First-principles data

With r²SCAN+U, we obtain for CaMn2O4 (space group P21/m, #11) a number of 3d electrons per manganese atom in filled states of 4.9, a centroid of the occupied Mn 3d PDOS (E_VBM = 0) of -3.71 eV, a number of 2p electrons per oxygen atom in filled states of 5.2 and a centroid of the occupied O 2p PDOS (E_VBM = 0) of -3.41 eV.

Calculations on LiDyTe2 (space group P-3m1, #164) with r²SCAN+rVV10 yield a number of 5d electrons per dysprosium atom in filled states of 1.9, a number of 5s electrons per tellurium atom in filled states of 1.7, a centroid of the occupied Te 5s PDOS (E_VBM = 0) of -10.50 eV, a number of 5p electrons per tellurium atom in filled states of 4.7 and a centroid of the occupied Te 5p PDOS (E_VBM = 0) of -2.08 eV.

With r²SCAN+U, we obtain for Ba2YCu2CoO7 (space group Pmmm, #47) a number of 3d electrons per cobalt atom in filled states of 7.1, a centroid of the occupied Co 3d PDOS (E_VBM = 0) of -3.76 eV, a number of 2p electrons per oxygen atom in filled states of 5.2 and a centroid of the occupied O 2p PDOS (E_VBM = 0) of -2.54 eV.

Calculations on Zr6SnBi (space group Amm2, #38) with r²SCAN yield a number of 4d electrons per zirconium atom in filled states of 3.2, an occupied Zr 4d band center relative to the Fermi level of -1.40 eV, a number of 5s electrons per tin atom in filled states of 1.3, an occupied Sn 5s band center relative to the Fermi level of -8.09 eV, a number of 5p electrons per tin atom in filled states of 3.1 and an occupied Sn 5p band center relative to the Fermi level of -2.83 eV.

Calculations on Eu6CrSi2S14 (space group P3, #143) with r²SCAN yield a number of 3p electrons per sulfur atom in filled states of 4.6 and an occupied S 3p band center relative to the Fermi level of -2.28 eV.

Calculations on K3RaBr4 (space group P63/mmc, #194) with r²SCAN+rVV10 yield a number of 3p electrons per potassium atom in filled states of 5.8, an occupied K 3p band center relative to the Fermi level of -16.37 eV, a number of 4p electrons per bromine atom in filled states of 5.8 and an occupied Br 4p band center relative to the Fermi level of -5.57 eV.

Calculations on Ti6CrRh5 (space group Cmmm, #65) with r²SCAN yield a number of 3d electrons per titanium atom in filled states of 2.8, an occupied Ti 3d band center relative to the Fermi level of -2.73 eV, a number of 3d electrons per chromium atom in filled states of 5.4, an occupied Cr 3d band center relative to the Fermi level of -1.55 eV, a number of 4d electrons per rhodium atom in filled states of 8.3 and an occupied Rh 4d band center relative to the Fermi level of -3.76 eV.

With r²SCAN+rVV10, we obtain for AgCuCdSnSe4 (space group I-4, #82) a number of 4d electrons per silver atom in filled states of 9.8, an occupied Ag 4d band center relative to the Fermi level of -3.61 eV, a number of 3d electrons per copper atom in filled states of 9.8, an occupied Cu 3d band center relative to the Fermi level of -1.73 eV, a number of 4d electrons per cadmium atom in filled states of 10 and an occupied Cd 4d band center relative to the Fermi level of -8.73 eV.

With r²SCAN+U, we obtain for Bi2CoMnO6 (space group C2/c, #15) a number of 3d electrons per manganese atom in filled states of 4.8, a centroid of the occupied Mn 3d PDOS (E_VBM = 0) of -4.16 eV, a number of 2p electrons per oxygen atom in filled states of 5.0 and a centroid of the occupied O 2p PDOS (E_VBM = 0) of -3.01 eV.

Calculations on Ni2Mn3O8 (space group C2/m, #12) with r²SCAN+U yield a number of 3d electrons per nickel atom in filled states of 8.2, a centroid of the occupied Ni 3d PDOS (E_VBM = 0) of -2.85 eV, a number of 3d electrons per manganese atom in filled states of 4.8, a centroid of the occupied Mn 3d PDOS (E_VBM = 0) of -4.13 eV, a number of 2p electrons per oxygen atom in filled states of 5.0 and a centroid of the occupied O 2p PDOS (E_VBM = 0) of -3.35 eV.

Calculations on ScNiGe2 (space group R-3m, #166) with r²SCAN yield a number of 3d electrons per scandium atom in filled states of 2.0, an occupied Sc 3d band center relative to the Fermi level of -2.38 eV, a number of 3d electrons per nickel atom in filled states of 8.9, an occupied Ni 3d band center relative to the Fermi level of -2.46 eV, a number of 4s electrons per germanium atom in filled states of 1.4 and an occupied Ge 4s band center relative to the Fermi level of -9.33 eV.

With r²SCAN+rVV10, we obtain for C4H7CdIN2OS2 (space group P21/c, #14) a number of 4d electrons per cadmium atom in filled states of 10, a centroid of the occupied Cd 4d PDOS (E_VBM = 0) of -7.46 eV, a number of 2p electrons per carbon atom in filled states of 2.5, a centroid of the occupied C 2p PDOS (E_VBM = 0) of -4.97 eV, a number of 2p electrons per oxygen atom in filled states of 4.3 and a centroid of the occupied O 2p PDOS (E_VBM = 0) of -5.22 eV.

Calculations on GdY2Mg3HgAl2 (space group Amm2, #38) with r²SCAN yield a number of 5d electrons per mercury atom in filled states of 9.9, an occupied Hg 5d band center relative to the Fermi level of -7.81 eV, a number of 3p electrons per aluminum atom in filled states of 2.9 and an occupied Al 3p band center relative to the Fermi level of -1.48 eV.

Calculations on AuSCl3 (space group C2/c, #15) with r²SCAN+rVV10 yield a number of 5d electrons per gold atom in filled states of 9.3, a centroid of the occupied Au 5d PDOS (E_VBM = 0) of -3.09 eV, a number of 3p electrons per sulfur atom in filled states of 3.8, a centroid of the occupied S 3p PDOS (E_VBM = 0) of -3.43 eV, a number of 3p electrons per chlorine atom in filled states of 5.3 and a centroid of the occupied Cl 3p PDOS (E_VBM = 0) of -2.86 eV.

Calculations on GdCu5 (space group P6/mmm, #191) with r²SCAN yield a number of 5d electrons per gadolinium atom in filled states of 2.4, an occupied Gd 5d band center relative to the Fermi level of -2.84 eV, a number of 4f electrons per gadolinium atom in filled states of 7.0, an occupied Gd 4f band center relative to the Fermi level of -5.53 eV, a number of 3d electrons per copper atom in filled states of 9.7 and an occupied Cu 3d band center relative to the Fermi level of -3.23 eV.

Calculations on Sr4MnSn3O12 (space group Im-3m, #229) with r²SCAN+U yield a number of 3d electrons per manganese atom in filled states of 4.8, a centroid of the occupied Mn 3d PDOS (E_VBM = 0) of -3.80 eV, a number of 5s electrons per tin atom in filled states of 0.5, a centroid of the occupied Sn 5s PDOS (E_VBM = 0) of -7.18 eV, a number of 5p electrons per tin atom in filled states of 0.9 and a centroid of the occupied Sn 5p PDOS (E_VBM = 0) of -4.35 eV.

With r²SCAN, we obtain for Y2Ta4Al3N3 (space group C2/c, #15) a number of 4d electrons per yttrium atom in filled states of 2.1, an occupied Y 4d band center relative to the Fermi level of -2.75 eV, a number of 5d electrons per tantalum atom in filled states of 3.7, an occupied Ta 5d band center relative to the Fermi level of -3.23 eV, a number of 3p electrons per aluminum atom in filled states of 2.4 and an occupied Al 3p band center relative to the Fermi level of -3.26 eV.

Calculations on C6H7ClN2O2 (space group P-1) with r²SCAN+rVV10 yield a number of 2p electrons per carbon atom in filled states of 2.8, a centroid of the occupied C 2p PDOS (E_VBM = 0) of -4.32 eV, a number of 1s electrons per hydrogen atom in filled states of 0.6, a centroid of the occupied H 1s PDOS (E_VBM = 0) of -5.88 eV, a number of 2p electrons per oxygen atom in filled states of 4.4 and a centroid of the occupied O 2p PDOS (E_VBM = 0) of -2.99 eV.

With r²SCAN, we obtain for Ba5Ag2Sn (space group I4/mcm, #140) a number of 5p electrons per tin atom in filled states of 4.4 and an occupied Sn 5p band center relative to the Fermi level of -1.23 eV.

Calculations on La5Y2In4 (space group P2/m, #10) with r²SCAN yield a number of 5d electrons per lanthanum atom in filled states of 2.2, an occupied La 5d band center relative to the Fermi level of -1.26 eV, a number of 4f electrons per lanthanum atom in filled states of 0.1, an occupied La 4f band center relative to the Fermi level of -0.83 eV, a number of 4d electrons per yttrium atom in filled states of 2.1 and an occupied Y 4d band center relative to the Fermi level of -1.66 eV.

Calculations on Zr2PtGe (space group P21/m, #11) with r²SCAN yield a number of 4p electrons per germanium atom in filled states of 3.2 and an occupied Ge 4p band center relative to the Fermi level of -2.95 eV.

With r²SCAN+rVV10, we obtain for RbKZn2Cl6 (space group C2/c, #15) a number of 3p electrons per chlorine atom in filled states of 5.7 and a centroid of the occupied Cl 3p PDOS (E_VBM = 0) of -1.21 eV.

With r²SCAN, we obtain for CsAlPH (space group P63mc, #186) a number of 5p electrons per cesium atom in filled states of 5.9, a centroid of the occupied Cs 5p PDOS (E_VBM = 0) of -8.80 eV, a number of 3p electrons per aluminum atom in filled states of 1.8, a number of 3p electrons per phosphorus atom in filled states of 4.2, a centroid of the occupied P 3p PDOS (E_VBM = 0) of -1.32 eV and a number of 1s electrons per hydrogen atom in filled states of 1.3.

Calculations on ZrTi2AuO (space group P4/mmm, #123) with r²SCAN yield a number of 4d electrons per zirconium atom in filled states of 3.0, an occupied Zr 4d band center relative to the Fermi level of -2.60 eV, a number of 3d electrons per titanium atom in filled states of 2.8, an occupied Ti 3d band center relative to the Fermi level of -1.72 eV, a number of 5d electrons per gold atom in filled states of 9.5 and an occupied Au 5d band center relative to the Fermi level of -5.28 eV.

With r²SCAN, we obtain for PtAg6 (space group R-3m, #166) a number of 5d electrons per platinum atom in filled states of 9.4, an occupied Pt 5d band center relative to the Fermi level of -2.26 eV, a number of 4d electrons per silver atom in filled states of 9.9 and an occupied Ag 4d band center relative to the Fermi level of -4.66 eV.

Calculations on AgGaP2Se6 (space group Pbca, #61) with r²SCAN+rVV10 yield a number of 4p electrons per selenium atom in filled states of 4.4 and a centroid of the occupied Se 4p PDOS (E_VBM = 0) of -2.76 eV.

With r²SCAN, we obtain for Ti5MoC6 (space group C2/m, #12) a number of 3d electrons per titanium atom in filled states of 2.7, a number of 4d electrons per molybdenum atom in filled states of 4.8, a number of 2p electrons per carbon atom in filled states of 3.3 and an occupied C 2p band center relative to the Fermi level of -3.70 eV.

With r²SCAN, we obtain for LaPdPt2Ga2 (space group P-3m1) a number of 5d electrons per platinum atom in filled states of 8.9, an occupied Pt 5d band center relative to the Fermi level of -3.68 eV, a number of 4s electrons per gallium atom in filled states of 1.2, an occupied Ga 4s band center relative to the Fermi level of -7.05 eV, a number of 4p electrons per gallium atom in filled states of 2.1 and an occupied Ga 4p band center relative to the Fermi level of -3.70 eV.

Calculations on Cs2Tl3AgF12 (space group R-3m, #166) with r²SCAN yield a number of 5p electrons per cesium atom in filled states of 6.0, a centroid of the occupied Cs 5p PDOS (E_VBM = 0) of -6.85 eV, a number of 6s electrons per thallium atom in filled states of 0.6, a centroid of the occupied Tl 6s PDOS (E_VBM = 0) of -6.58 eV, a number of 6p electrons per thallium atom in filled states of 0.5 and a centroid of the occupied Tl 6p PDOS (E_VBM = 0) of -4.44 eV.

With r²SCAN, we obtain for Ti3NbB4 (space group Pm, #6) a number of 3d electrons per titanium atom in filled states of 2.8, an occupied Ti 3d band center relative to the Fermi level of -1.81 eV, a number of 4d electrons per niobium atom in filled states of 4.1, an occupied Nb 4d band center relative to the Fermi level of -2.56 eV, a number of 2p electrons per boron atom in filled states of 2.6 and an occupied B 2p band center relative to the Fermi level of -3.52 eV.

With r²SCAN+rVV10, we obtain for TlAgIn2Cl8 (space group R-3) a number of 6s electrons per thallium atom in filled states of 2.0, a centroid of the occupied Tl 6s PDOS (E_VBM = 0) of -3.71 eV, a number of 6p electrons per thallium atom in filled states of 0.6, a number of 4d electrons per silver atom in filled states of 9.9, a centroid of the occupied Ag 4d PDOS (E_VBM = 0) of -1.35 eV and a number of 5s electrons per indium atom in filled states of 0.8.

Calculations on Mg7Pd2Zn (space group P3m1, #156) with r²SCAN yield a number of 4d electrons per palladium atom in filled states of 9.7, an occupied Pd 4d band center relative to the Fermi level of -3.22 eV, a number of 3d electrons per zinc atom in filled states of 10 and an occupied Zn 3d band center relative to the Fermi level of -7.55 eV.